Computed values

Task: estimate the r2SCAN+rVV10 result for Pr2O2Te (I4/mmm, no. 139).
Answer: bulk modulus B_0 79 GPa

Q: What does Boltzmann equation in r2SCAN+U give for Sr8Mn7O22 (Cmce, no. 64) (temperature: 300)?
A: The mean phonon Γ/ω (r2SCAN+U, 300 K) is 3.0 % and the κ_C/(κ_P + κ_C) at T = 300 K (r2SCAN+U phonon BTE) is 42.25 %.

Q: What does DFT (r2SCAN) give for Li3Pt4Ge (I4/mmm, no. 139)?
A: The bulk modulus B_0 is 151 GPa.

Q: What does DFT (r2SCAN) give for Ta2VN5 (Cmcm, no. 63)?
A: The ΔH_f is -1.0 eV per atom.

Q: What does DFT (r2SCAN) give for Hf2O (P-3m1, no. 164)?
A: The line resistivity at 8 nm linewidth and 300 K (square cross-section, r2SCAN) is 25.6 μΩ·cm.

Task: estimate the DFT (r2SCAN) result for AgPdO3 (Cmmm) (remark: the magnetic order is undecided).
Answer: magnetic moment 0.1 μ_B/atom

Q: What does DFT (r2SCAN) give for Ti3TaN4 (I4/mmm)?
A: The atomic volume is 10 Å³ per atom.

Task: estimate the DFT (r2SCAN) result for YZr3Pt4Sn3Sb (P-43m, no. 215).
Answer: bulk modulus B_0 135 GPa